- trigonal Zr5NCl3 in P-3m1, #164: r2SCAN volume 20.8 Å³/atom
- tetragonal TlCu3O2 in I4/mmm, #139: r2SCAN+U volume 16.2 Å³/atom
- Cd(ClO4)2 in P-3: optB86b-vdW volume 14.3 Å³/atom
- K6MgAu8 in Immm: r2SCAN+rVV10 volume 26.8 Å³/atom
- tetragonal Li2ZnSnS4 in I-4, #82: r2SCAN+rVV10 volume 21.0 Å³/atom
- orthorhombic Ba8CuZnGa2N8 in Pmmm, #47: optB86b-vdW volume 22.1 Å³/atom
- tetragonal LaIr2BeSi in I4mm, #107: r2SCAN volume 17.2 Å³/atom
- orthorhombic ThPa2Te3 in Cmcm, #63: vdW-DF-cx volume 27.2 Å³/atom
- tetragonal Mg2PdZnGe2 in P-4m2, #115: r2SCAN volume 17.5 Å³/atom
- LiUF6 in R-3: r2SCAN+U volume 14.1 Å³/atom
- cubic YRhTe in F-43m, #216: r2SCAN+rVV10 volume 22.6 Å³/atom
- monoclinic BONH2 in P2_1, #4: HSE06+D3 volume 8.3 Å³/atom
- rhombohedral PbSnGe2Te4 in R3m, #160: HSE06 volume 30.6 Å³/atom
- Ba2Hf3O8 in C2/m: r2SCAN volume 16.4 Å³/atom
- Mo2CCl2 in P-3m1: HSE06+D3 volume 15.8 Å³/atom
- hexagonal ScW2C3 in P6_3/mmc, #194: r2SCAN volume 10.8 Å³/atom